Computed values

| Formula | Symmetry | Method | Remark | Electron effective mass m* [mₑ] |
|---|---|---|---|---|
| As4SeS3Br4 | Cm | r2SCAN+D3(BJ) | - | 0.44 |
| K4AuCuAs2 | C2/m | vdW-DF-C09 | - | 0.36 |
| NaSnBr3 | Cmc21 | HISS | - | 0.57 |
| Cs2LiFeCl6 | Fm-3m | r2SCAN+rVV10 | not the ground state; doubtful | 3.78 |
| K4Ag2Au2SeS3 | Imm2 | r²SCAN | - | 0.29 |
| CsRbNaAs | P63mc | GGA-PBEsol | doubtful: the gap is so narrow that the bands may be inverted | 0.12 |
| Mg2Ta2O7 | P-1 | TASK | - | 1.61 |
| LiZrPtGa | F-43m | r²SCAN | - | 1.73 |